DFT results

| Crystal | Symmetry | System | Method | Remark | Result | experiment |
|---|---|---|---|---|---|---|
| Si2GeSn | R3m | (11-20) surface, 6.1 Å film, hydrogen-capped | HSE | - | CBM depth below vacuum 3.0 eV | - |
| 2H-SiC | P63mc | (11-20) surface, 6.2 Å film, hydrogen-capped | GGA-PBE | - | slab thickness between the outermost non-H nuclei 4.603 angstrom; d_min (non-H atoms only) 1.876 angstrom | - |
| wurtzite InSb | P63mc | (10-10) surface, 15.9 Å film | GGA-PBE | - | calculated band-gap energy 0.5 eV | bulk InSb (zincblende, F-43m): band gap 0.18 eV (298 K) |
| Cl1 Cs1 F1 H1 | Ima2 | (010) surface plane, 10.3-Å-thick slab | LAK | doubtful: it includes the strain energy of another functional's geometry | surface energy γ 0.2 J m-2 | - |
| BaMgGe | P4/nmm | - | GGA-PBE | doubtful: it includes the strain energy of another functional's geometry | formation energy from the elements -0.5 eV per atom | - |
| Cd3 Se2 Te2 Zn1 | P3m1 | - | HSE06+D4 | - | calculated largest eigenvalue gap in the neighborhood of the Fermi level 0.932 eV; calculated electronic gap between occupied and empty levels 0.932 eV | - |
| frohbergite (FeTe2) | - | (001) surface plane, 11.5-Å-thick slab | GGA-PBEsol | doubtful | N(E) within ~0.2 eV of E_F 0.700 states/eV per atom | - |
| SnGeSi | Cm | (010) surface, 6.3 Å film, hydrogen-capped | GGA-PBE | - | calculated E_g (direct) 1.521 eV | - |
| Ca2 Ge1 Sn1 | Amm2 | - | r2SCAN+D3(BJ) | - | N(E) within ~0.4 eV of E_F 0.406 states/eV per atom | - |
| stishovite (SiO2) | P42/mnm | neutral Si vacancy, 24-atom cell | GGA-PBEsol | doubtful: the moment doesn't fit the electron count, so bands are partly filled on this k-mesh | net spin magnetisation per cell 3.072 μ_B; largest on-site spin moment 0.453 μ_B | - |
| Cd1 P1 Se3 | R-3 | two-dimensional structure, 2-layer stack | rev-vdW-DF2 | - | calculated band-gap energy 1.2 eV | bulk Cd1 P1 Se3 (rhombohedral, R-3): band gap 2.28 eV |
| HgSnSe3 | P3m1 | sheet, 2 layers | PBEsol+D3 | doubtful | E_vac − E_F 5.9 eV | - |
| In2 P1 Sb1 | R3m | (11-20) surface plane, 8.8-Å-thick slab | GGA-PBEsol | - | surface energy γ 0.5 J m-2 | - |
| Ge1 Hf1 O8 Ti1 Zr1 | I-4 | neutral F_i, calculated in a cell of 24 atoms | GGA-PBE | - | net spin magnetisation per cell 1 μ_B; largest on-site spin moment 0.153 μ_B | - |
| marcasite-type CuSe2 | - | (100) surface plane, 9.9-Å-thick slab | GGA-PBEsol | - | avg. NN distance r_NN 2.382 angstrom; z_max − z_min of the slab's atomic positions 9.305 angstrom; closest atom–atom distance 2.353 angstrom | - |
| Janus SnSSe | P3m1 | - | PBEsol+D3(BJ) | - | CBM effective mass 0.30 m_e | - |
| ScInSi2O7 | C2 | - | GGA-PBEsol | - | bulk modulus B 164 GPa | - |
| Si4 Ta1 Ti1 | F222 | - | SevenNet-l3i5 (machine-learned potential) | - | formation energy from the elements -0.5 eV per atom | - |
| CsRbMg2Cl6 | P-6m2 | - | GGA-PBE | - | mean electronic dielectric constant ε_∞ 2.598 | - |
| CeAl3 | - | (111) film, about 10 Å thick, with Mg for the outermost Ce | LDA | - | N(E) within ~0.2 eV of E_F 0.924 states/eV per atom | - |
| Al1 As2 In2 Sb1 | Imm2 | (100) surface plane, 8.5-Å-thick slab | WC | - | ionisation energy 4.8 eV | - |
| Cd1 Mg1 S4 Zn2 | P3m1 | neutral Mg_S (next to 1 Mg and 3 Zn), 32-atom supercell, elemental reference states | GGA-PBEsol | - | formation enthalpy 4.5 eV | - |
| rutile GeO2 | P4_2/mnm | (001) surface plane, 7.2-Å-thick slab | revTPSS | doubtful: it includes the strain energy of another functional's geometry | surface energy γ 2.2 J m-2 | - |
| Hf1 O2 | P4_2/nmc | neutral Hf_i, +2.25% biaxial strain in the (001) plane, 24-atom supercell | HSE06@PBE | - | calculated largest eigenvalue gap in the neighborhood of the Fermi level 3.291 eV; calculated electronic gap between occupied and empty levels 1.538 eV | Hf1 O2 (phase not stated): band gap 6.0 eV (gate oxide) |
| HfZr2W3N6 | P3 | - | GGA-PBE | - | N(E) within ~0.4 eV of E_F 0.166 states/eV per atom; ΔE_mix vs. P-6 HfWN2 and P-6 ZrWN2 -0.198 meV atom⁻¹ | - |
| IrCu | P4/mmm | (110) surface, 15.0 Å film | r²SCAN | - | N(E) within ~0.2 eV of E_F 1.515 states/eV per atom | - |
| Hf1 O6 Pb1 Ru1 Sr1 | Pmmm | - | LDA | doubtful: it includes the strain energy of another functional's geometry | formation energy from the elements -2.7 eV per atom | - |
| Pb6 S1 Se5 | C2/m | (010) surface plane, 6.6-Å-thick slab | GGA-PBE | - | calculated band-gap energy 0.0 eV | - |
| Cd4 Te5 Zn1 | R3m | (11-20) surface plane, 9.1-Å-thick slab | GGA-PBEsol | - | surface energy γ 0.3 J m-2 | - |
| Al4Ta3NbO16 | Immm | - | mBJ | - | CBM effective mass 1.42 m_e | - |
| FeCoPt2 | Cmmm | - | GGA-PBEsol | - | cell parameter a 5.354 angstrom; unit-cell parameter b 29.49 angstrom; c-axis lattice parameter 2.678 angstrom | - |
| As1 Bi3 Se6 | Cm | two-dimensional structure, 1-layer-thick film | PBE+D3(BJ) | doubtful | CBM depth below vacuum 5.0 eV | - |